Computed values

HSE06 predicts that PbTiTa2Se8 (Cm) (remark: doubtful: the step to a band edge, which was taken from another method's bands, may not hold here) has a theoretical band gap of 0.45 eV.